Simulation summary

Crystal	Space group	Case	Functional	Remark	Result	observed
CuTiTeO5	P-1	-	r²SCAN+rVV10	-	ρ_calc 5.34 g/cm3; decomposition energy ΔE_d (compound minus competing phases) 79 meV/atom; cohesive energy of the solid 5.04 eV/atom	-
Mg2V2Rh5Al	R-3m, No. 166	-	r2SCAN	the magnetic order is undecided	largest atomic magnetic moment 0.83 μB; μ_0M_s 0.00 T; absolute value of the spin polarization at E_F 0.00 %; FM stabilisation energy against the most favourable competing order -2 meV per magnetic atom	-
Co3O2(TeO3)	P1	-	r²SCAN+U+rVV10	-	largest atomic magnetic moment 2.61 μB; μ_0M_s 0.08 T; FM stabilisation energy against the most favourable competing order -41 meV per magnetic atom	-
Zr3WN6	Ia-3, No. 206	-	r²SCANh	-	cell volume per atom 12.4 Å^3/atom	-
CuCr3Se5	Pna21	-	r2SCAN	the magnetic order is undecided	magnetic moment 1.00 μB per atom	-
MnPd2	P-3m1, No. 164	-	r2SCAN	-	magnetic moment 0.00 μB per atom	-
BaMn2N2	C2/c, No. 15	-	r2SCAN	-	magnetic moment 0.00 μB per atom	-
Co3Cu5	P4/mmm, No. 123	-	PBEsol+DMFT at 600 K with a fixed double counting	-	proportion of states on the magnetic ions at the poorer edge of the DMFT band gap, defined as 0 if the gap is absent or set by a broad band 0.00 %	-
YCoSi	P63/mmc, No. 194	-	r2SCAN	-	formation energy per atom -0.57 eV/atom	-
zinc orthosilicate phase II	-	(101) surface plane	r2SCAN	-	surface energy γ 1.15 J/m^2	-
Mg2PdPt	I4/mmm, No. 139	-	revTPSS	-	formation energy per atom -0.72 eV/atom	-
MnFe	R-3m, No. 166	-	LDA	-	magnetization allowing for noncollinear spins 0.00 T	-
Zn2GeO3	P212121, No. 19	-	r2SCAN	-	formation energy per atom -1.50 eV/atom	-
Mn2O2(BO3)	Cmcm, No. 63	-	HSE06	the magnetic order is undecided	largest atomic magnetic moment 3.08 μB; μ_0M_s 1.05 T; FM stabilisation energy against the most favourable competing order 10 meV per magnetic atom	-
Cu8Si	F-43m, No. 216	-	r2SCAN	-	formation energy per atom -0.03 eV/atom	-
orthorhombic diantimony trisulfide	-	-	G0W0 with spin-orbit coupling	-	calculated band gap E_g 1.86 eV	band gap 1.62 eV